| crystal | space group | theory | result |
|---|---|---|---|
| cubic GaZn7 | Fm-3m | DFT (r2SCAN) | nearest neighbours (Zn–Ga) 2.75 Å; nearest neighbours (Zn–Zn) 2.75 Å |
| C10H8N4O3S | P21 | r2SCAN+rVV10 shifted to the HSE06 gap | refractive index at long wavelengths 1.80; electronic permittivity 3.23; refractive index at 589 nm 1.85; birefringence at long wavelengths 0.166; birefringence at 589 nm 0.180; Abbe number 20 |
| monoclinic Ba4SiI4 | C2/m | r2SCAN + spin-orbit coupling | r2SCAN gap with the coupling 0.51 eV |
| monoclinic Mn9Zr2Sc | C2 | DFT (r2SCAN) | elastic constant (C46) 2.5 GPa |
| orthorhombic Al3Au8Cu2 | Cmmm | DFT (r2SCAN) | interband ε2 (0.5 eV) 129; interband ε2 (0.75 eV) 87; interband ε2 (1 eV) 46; interband ε2 (1.25 eV) 27; interband ε2 (1.5 eV) 19; interband ε2 (2 eV) 9.3 |
| cubic double perovskite GaSr2SbO6 | - | DFT (r2SCAN) | mean Bader basin volume (Sr) 15.7 Å³; mean Bader basin volume (Ga) 6.6 Å³; mean Bader basin volume (Sb) 8.3 Å³; mean Bader basin volume (O) 12.6 Å³ |
| tetragonal Ti7ZrBa8O24 | I4mm | DFT (r2SCAN) | mean Bader basin volume (Ba) 20.7 Å³; mean Bader basin volume (Zr) 9.8 Å³; mean Bader basin volume (Ti) 7.1 Å³; mean Bader basin volume (O) 12.6 Å³ |
| cubic BiAuPd2 | Fm-3m | DFT (r2SCAN) | states at the Fermi level per eV per atom of its element (Pd 4d) 0.24; states at the Fermi level per eV per atom of its element (Au 5d) 0.085; states at the Fermi level per eV per atom of its element (Bi 6s) 0.047; states at the Fermi level per eV per atom of its element (Bi 6p) 0.43 |
| orthorhombic Ca3SbP | Cmcm | r2SCAN+rVV10 | bulk modulus 44 GPa |
| tetragonal Sn2Ni2Ca | I4/mmm | DFT (r2SCAN) | mean interband ε2 from 800 to 2500 nm 18 |
| monoclinic Bi2Ba4P | C2/m | r2SCAN+rVV10 | elastic constant (C46) 1.8 GPa |
| tetragonal Cu2La3S6 | I4/mmm | DFT (r2SCAN) | absorption of a small sphere in water (400 to 700 nm) 4.7 μm²/μm³; absorption of a small sphere in water (700 to 1350 nm) 9.0 μm²/μm³ |
| tetragonal Zn5Ta4 | I4/mmm | DFT (r2SCAN) | electrons per atom (filled shells, Ta 5d) 4.4; band centre from the Fermi level (filled shells, Ta 5d) -2.11 eV; electrons per atom (filled shells, Zn 3d) 9.9; band centre from the Fermi level (filled shells, Zn 3d) -7.33 eV |
| monoclinic MnRbP2S7 | C2 | r2SCAN+rVV10 | theoretical band gap 0.00 eV |
| ThNi4Cd | F-43m | DFT (r2SCAN) | absorption of a small sphere in water (400 to 700 nm) 15 μm²/μm³; absorption of a small sphere in water (700 to 1350 nm) 4.4 μm²/μm³ |
| monoclinic Pu4RbO12 | C2/m | DFT (r2SCAN) | volume 17.6 Å³/atom |